Simulation summary

compound	symmetry	case	functional	remark	result
Zr4GaC2	Cmcm, No. 63	-	r2SCAN	-	elongation of the equilibrium shape 1.01; flatness of the equilibrium shape 1.034; share of the equilibrium shape on its main form of face 44 %; mean surface energy of the equilibrium shape 1.94 J/m²; formation energy of a 5 nm particle -0.561 eV per atom; sphericity of the equilibrium shape 0.91
GeC6As2H18Cl4 (11-1) surface	P21/c, No. 14	-	r²SCAN+rVV10	-	surface energy 0.14 J/m2
Y3Si6N11	P4bm, No. 100	-	an optimally tuned hybrid with spin-orbit coupling	-	calculated band gap 4.89 eV
SrCaAl2Si2N6	P1, No. 1	-	HSE06	-	calculated band gap 4.63 eV
In4SnSe8	R3m	-	r²SCAN+rVV10	-	density 5.75 g/cm³; energy above competing phases 12 meV/atom; cohesive energy 3.35 eV/atom
Sc4TcGa	F-43m	-	r2SCAN	-	density 4.72 g/cm³; energy above competing phases 50 meV/atom; cohesive energy 4.53 eV/atom; states at Fermi level 0.70 per eV per atom
TiBiH	P4/nmm, No. 129	-	r²SCAN+D4	-	volume 17.0 Å³/atom
MgIn2GeN4 (110) surface	Pc, No. 7	-	r²SCAN+rVV10	may be polar	surface energy 1.83 J/m2
Y3InO	Pm-3m, No. 221	-	r²SCAN+rVV10	-	density 6.14 g/cm³; energy above competing phases -2 meV/atom; cohesive energy 5.32 eV/atom; states at Fermi level 0.56 per eV per atom
Ti9C2N4	P-3c1, No. 165	-	PBEsol	-	net moment 0.00 μB/atom
Nb2Te	P4/nmm, No. 129	-	r²SCAN+rVV10	-	volume 21.6 Å³/atom
Hg7CdZn24S32	Cm, No. 8	-	r²SCANh	-	volume 21.0 Å³/atom
Hf2Pd2Au (100) surface	Cmcm, No. 63	-	LDA	-	surface energy 2.14 J/m2
LiWRu2	Fm-3m, No. 225	-	r2SCAN	-	energy of formation -0.06 eV/atom
chromium monogermanide	P213, No. 198	transition: Néel	r²SCAN disordered spins	-	mean-field Néel temperature from disordered spins 433 K
Ag2Al2TeSe3	C2, No. 5	-	r²SCAN+rVV10	-	volume 25.7 Å³/atom